Calculations on ScMgZr in P4/nmm with r²SCAN yield a volume per atom of 23.4 Å³ per atom.

With HSE06, we obtain for C$_8$H$_6$Cl$_2$Cu$_2$N$_4$ in P2$_1$/c a computed electronic band gap of 1.71 eV.

Calculations on Te$_2$O$_3$F$_3$ in R$\bar{3}$ with r2SCAN+rVV10 shifted to the HSE06 gap yield a long-wavelength index of refraction of 1.87, an optical dielectric constant of 3.50, an index of refraction at 589 nm of 1.92, a long-wavelength birefringence of 0.109, a birefringence at 589 nm of 0.131 and an Abbe number of 22.

With r2SCAN+rVV10, we obtain for the thallium scandium zirconium selenide Tl$_2$Sc$_2$ZrSe$_6$ in C2/m a V$_{zz}$ at the Tl nucleus of -8.30 ×10²¹ V/m², an asymmetry parameter η of the Tl EFG tensor of 0.04, a V$_{zz}$ at the Sc nucleus of -0.41 ×10²¹ V/m², an asymmetry parameter η of the Sc EFG tensor of 0.36, an abs(C$_Q$) for Sc of 2.16 MHz and a maximum scandium nuclear quadrupole resonance (NQR) frequency of 0.456 MHz.

Calculations on rhombohedral BaTiO$_3$ with r²SCAN yield a 5p-projected electron count per Ba site in the occupied bands of 5.9, an occupied Ba 5p band centre relative to the VBM of -10.04 eV, a 3d-projected electron count per Ti site in the occupied bands of 2.0, an occupied Ti 3d band centre relative to the VBM of -2.80 eV, a 2p-projected electron count per O site in the occupied bands of 5.1 and an occupied O 2p band centre relative to the VBM of -1.95 eV.

With r²SCAN, we obtain for Hf3Ni7 in P-1 a Drude plasma frequency of 2.22 eV, a Fermi-surface rms average of v$_F$ of 2.05 ×10⁵ m/s, a ρ$_{0λ}$ product of 21.9 ×10⁻¹⁶ Ω m², a lowest free-carrier plasma energy of 2.02 eV, a max. plasma freq. of 2.48 eV and a figure of merit ρλ along the optimal transport axis of 17.3 ×10⁻¹⁶ Ω m².

Calculations on the magnesium nickel copper germanide Mg$_2$NiCuGe$_2$ in Ibam with r²SCAN yield a heat of formation of -0.26 eV atom⁻¹.

With r²SCAN, we obtain for Zr$_3$Pd$_4$In$_2$ intermetallic in P$\bar{3}$m1 an average interband ε₂ between 800 and 2500 nm of 48.

Calculations on Y5TiN6 in C2/m with r²SCAN yield an absorption cross section per particle volume (C$_{abs}$/V) for a small sphere immersed in water, 400 to 700 nm of 9.2 μm²/μm³ and an absorption cross section per particle volume (C$_{abs}$/V) for a small sphere immersed in water, 700 to 1350 nm of 17 μm²/μm³.

Calculations on TaPt intermetallic in P4/mmm with r²SCAN yield an interband contribution to ε$_2$ at 0.5 eV of 16, an interband contribution to ε$_2$ at 0.75 eV of 19, an interband contribution to ε$_2$ at 1 eV of 23, an interband contribution to ε$_2$ at 1.25 eV of 28, an interband contribution to ε$_2$ at 1.5 eV of 31 and an interband contribution to ε$_2$ at 2 eV of 30.

Calculations on the lanthanum nickel antimonide La$_{12}$Ni$_6$Sb in Im$\bar{3}$ with r²SCAN yield an interband contribution to ε$_2$ at 0.5 eV of 79, an interband contribution to ε$_2$ at 0.75 eV of 55, an interband contribution to ε$_2$ at 1 eV of 42, an interband contribution to ε$_2$ at 1.25 eV of 33, an interband contribution to ε$_2$ at 1.5 eV of 24 and an interband contribution to ε$_2$ at 2 eV of 16.

With r²SCAN, we obtain for EuTi(BO$_3$)$_2$ in R$\bar{3}$ a nearest-neighbour bond length d(B–O) of 1.37 Å, a nearest-neighbour bond length d(Ti–O) of 1.98 Å and a nearest-neighbour bond length d(Eu–O) of 2.50 Å.

With r2SCAN+rVV10, we obtain for Cs2Pb2UTe6 in C2/m an energy offset between the first and second valence bands of 0.04 eV.

With r2SCAN+rVV10, we obtain for the sodium lithium protactinium iodide NaLiPaI$_6$ in P$\bar{3}$1c a nearest-neighbour bond length d(Li–I) of 2.99 Å, a nearest-neighbour bond length d(Pa–I) of 3.03 Å and a nearest-neighbour bond length d(Na–I) of 3.18 Å.

Calculations on the sodium protactinium niobium nitride Na$_3$PaNb$_2$N$_6$ in C2/m with HSE06 yield a computed direct band gap of 2.40 eV, a computed fundamental gap including spin–orbit effects of 2.25 eV and a computed E$_g$^dir (with SOC) of 2.38 eV.

Calculations on YAg$_2$Al$_2$ intermetallic in P4/nmm with r²SCAN yield a heat of formation of -0.34 eV atom⁻¹.